Computed values

a mean-field microkinetic model on r2SCAN+rVV10//rev-vdW-DF2 (worse than guessing on published processes) run on thermal ALD of CuAl on Al/Cu-terminated η2-CuAl(001) (axes b < c < a) from Cu(dmap)2, then Al(C2H5)3, doses: 10 Pa for 2 s then 100 Pa for 10 s, with 5 s purges, dmap: 1-dimethylamino-2-propoxide (remark: this model missed its lab check; growth from the precursor alone may be false; the precursor already loosens a ligand as it lands; the model has no sink for the precursor's carbon, so any that stays limits growth; saturation is unsure, as dense layers rebuild the surface; unlimited, CVD-like growth from an endless supply of gas, off the film's composition, with solid C favoured; the co-reactant alone keeps depositing its own metal) finished: net Al atom uptake per ALD cycle at 300 °C = 2.6 atoms/nm², net Cu atom uptake per ALD cycle at 300 °C = 8.0 atoms/nm², net Al atom uptake per ALD cycle at 400 °C = 40 atoms/nm², net Cu atom uptake per ALD cycle at 400 °C = 280 atoms/nm²
a mean-field microkinetic model on r2SCAN+rVV10//rev-vdW-DF2 (worse than guessing on published processes) run on thermal ALD recipe for IrAl with IrCl(CO)₃ dosed before Al(CH₃CH(CH₂)CH₃)3 on (110)-oriented, Al/Ir-terminated IrAl, doses: 10 Pa for 2 s then 100 Pa for 10 s, with 5 s purges (remark: this model missed its lab check; growth from the precursor alone may be false; the model has no sink for the precursor's carbon, so any that stays limits growth; saturation is unsure, as dense layers rebuild the surface; no growth of IrAl; that may be false, as this functional puts deposition too far uphill) finished: net Al atom uptake per ALD cycle at 100 °C = 0.00 atoms/nm², net Ir atom uptake per ALD cycle at 100 °C = 0.052 atoms/nm²
a mean-field microkinetic model on r2SCAN+rVV10//rev-vdW-DF2 (worse than guessing on published processes) run on thermal ALD of Ni2Al3 on Al-terminated Ni2Al3(10-11) from Ni(acac)2, then AlI3, then H2, doses: 10 Pa for 2 s then 100 Pa for 10 s then 100 Pa for 10 s, with 5 s purges, acac: acetylacetonate (remark: this model missed its lab check; the precursor already loosens a ligand as it lands; the model has no sink for the precursor's carbon, so any that stays limits growth; saturation is unsure, as dense layers rebuild the surface; no growth of Ni2Al3, with solid C favoured; that may be false, as this functional puts deposition too far uphill) finished: net Al atom uptake per ALD cycle at 200 °C = 0.00 atoms/nm², net Ni atom uptake per ALD cycle at 200 °C = 0.00 atoms/nm², net Al atom uptake per ALD cycle at 300 °C = -0.0066 atoms/nm², net Ni atom uptake per ALD cycle at 300 °C = 0.00 atoms/nm²
a mean-field microkinetic model on RPBE//rev-vdW-DF2 (worse than guessing on published processes) run on thermal ALD of CuAl2 on Al-terminated θ-CuAl2(001) from [CuI]3, then Al(CH3)3, then H2, doses: 10 Pa for 2 s then 100 Pa for 10 s then 100 Pa for 10 s, with 5 s purges (remark: this model missed its lab check; growth may be false or begin too cold, as the functionals may put it too far downhill; growth from the precursor alone may be false; saturation is unsure, as dense layers rebuild the surface; self-limited growth, off the film's composition) finished: net Al atom uptake per ALD cycle at 100 °C = 0.00 atoms/nm², net Cu atom uptake per ALD cycle at 100 °C = 0.51 atoms/nm²
a mean-field microkinetic model on rev-vdW-DF2 (worse than guessing on published processes) run on thermal ALD of ZrAl3 on Al-terminated D023-ZrAl3(110) from ZrCpCl3, then AlI3, then H2, doses: 10 Pa for 2 s then 100 Pa for 10 s then 100 Pa for 10 s, with 5 s purges (remark: this model missed its lab check; the model has no sink for the precursor's carbon, so any that stays limits growth; saturation is unsure, as dense layers rebuild the surface; no growth of ZrAl3, with solid ZrI3 favoured; that may be false, as this functional puts deposition too far uphill) finished: net Al atom uptake per ALD cycle at 100 °C = -0.011 atoms/nm², net Zr atom uptake per ALD cycle at 100 °C = 0.00 atoms/nm²
a mean-field microkinetic model on rev-vdW-DF2 (worse than guessing on published processes) run on thermal ALD of RuAl on Al/Ru-terminated RuAl(110) from Ru(tmm)(CO)3, then Al(C2H5)3, doses: 10 Pa for 2 s then 100 Pa for 10 s, with 5 s purges, tmm: trimethylenemethane (remark: this model missed its lab check; the model has no sink for the precursor's carbon, so any that stays limits growth; no growth of RuAl, with solid C favoured; that may be false, as this functional puts deposition too far uphill; not yet steady) finished: net Al atom uptake per ALD cycle at 200 °C = 0.00 atoms/nm², net Ru atom uptake per ALD cycle at 200 °C = 0.00 atoms/nm²